First-principles data

CoAsO4 (No. 109); r²SCAN+U; rms displacement along one axis at 0 K (Co): 0.031 Å; rms displacement along one axis at 0 K (As): 0.030 Å; rms displacement along one axis at 0 K (O): 0.049 Å